Simulation summary

Task: estimate the DFT-r2SCAN result for IrO3 in No. 182.
Answer: imaginary part of the interband dielectric function at 0.5 eV 55, imaginary part of the interband dielectric function at 0.75 eV 58, imaginary part of the interband dielectric function at 1 eV 34, imaginary part of the interband dielectric function at 1.25 eV 20, imaginary part of the interband dielectric function at 1.5 eV 16 and imaginary part of the interband dielectric function at 2 eV 11

Q: What does DFT-r2SCAN give for Sr4Pd2Ga3 in C2/m?
A: The imaginary part of the interband dielectric function at 0.5 eV is 76, the imaginary part of the interband dielectric function at 0.75 eV is 47, the imaginary part of the interband dielectric function at 1 eV is 31, the imaginary part of the interband dielectric function at 1.25 eV is 22, the imaginary part of the interband dielectric function at 1.5 eV is 20 and the imaginary part of the interband dielectric function at 2 eV is 11.

Q: What does DFT-r2SCAN give for TmRhIn in P-62m?
A: The imaginary part of the interband dielectric function at 3 eV is 13 and the imaginary part of the interband dielectric function at 5 eV is 7.1.

Task: estimate the r²SCAN+rVV10 result for SrPtSb2 in No. 11.
Answer: imaginary part of the interband dielectric function at 3 eV 9.7 and imaginary part of the interband dielectric function at 5 eV 7.5